Simulation summary

Within r2SCAN meta-GGA, Zn substituting for Ir (8-fold site) in Ir2PtNiAl4 [P4mm] (1 in 8) is found to have an electronic density of states near the Fermi level (within about 0.4 eV) of 0.288 states/eV per atom.
A lead dopant on an antimony site (3-fold site) in stibnite diantimony trisulfide (1-in-16 replacement) was studied in HSE06+D3(BJ), where its calculated width of the largest electronic gap close to E_F equals 1.694 eV and its calculated gap between the highest occupied and lowest unoccupied levels equals 0.000 eV. When undoped Sb2S3 (orthorhombic, Pnma) is measured, the band gap is 1.7 eV (300 K).